Calculated properties

| crystal | symmetry | theory | remark | calculated E_gap [eV] |
|---|---|---|---|---|
| HfNbAsP | P63mc | HSE06 | - | 0.00 |
| chalcopyrite zinc silicon nitride | - | HISS | - | 5.30 |
| tetragonal lithium barium aluminum antimonide LiBaAlSb2 | I-4m2, tetragonal | LDA | doubtful: the gap is so narrow that the bands may be crossed or inverted | 0.07 |
| orthorhombic Ti2HfCN | Imm2, orthorhombic | WC | - | 0.00 |